1. Pd diffusion in bulk fcc Ir: PBEsol (remark: the same calculation in r2SCAN missed its lab check) energy barrier for migration of the pair formed by Pd on an Ir site and an Ir vacancy 2.74 eV
2. Pd diffusion along the coincidence interface of Ir(111) with O-terminated α-quartz SiO2(0001), matched at 13:4 surface cells, rotated by 13.9°, SiO2 strained by -0.4% and -0.4%: r²SCAN (remark: this method missed its lab check; an idealized interface) Pd_Ir–V_Ir pair migration barrier along [1̄01] 3.22 eV, Pd_Ir–V_Ir pair migration barrier along [12̄1] 3.22 eV, Em of the Pd interstitial/interstitialcy along [1̄01] 1.89 eV, Em of the Pd interstitial/interstitialcy along [12̄1] 1.89 eV